Computed values

Formula & System & Functional & Remark & Initial-state ΔBE(In 3d) w.r.t. perfect crystal (one atom at r = 3.0 Å from defect center, 3rd highest value of 3 site types at this r) [eV] & Initial-state In 3d core-level binding energy shift relative to the pristine crystal for an atom 3.0 Å from the defect center (2nd highest value among 3 inequivalent site types at that distance) [eV] & Indium 3d initial-state core-level shift (CLS) in binding energy with respect to the pristine crystal, for the one atom with the highest value among 3 inequivalent types 3.0 Å from the center of the defect [eV] & In 3d E_B(defective) − E_B(pristine) in the initial-state picture for an atom 3.1 Å from the defect centre [eV] & In 3d E_B(defective) − E_B(pristine) in the initial-state picture for an atom 4.1 Å from the defect centre [eV] & In 3d E_B(defective) − E_B(pristine) in the initial-state picture for an atom 4.3 Å from the defect centre [eV] \\
\hline
c-indium sesquioxide & Si-Si pair (Si_{In}–Si_{In}), charge +2, on the In site with 6 O at 2.13 to 2.23 Å & DFT-r2SCAN & such values missed their lab check, which had only other elements & 0.64 & 0.90 & 0.96 & 1.00 & 0.92 & 0.96 \\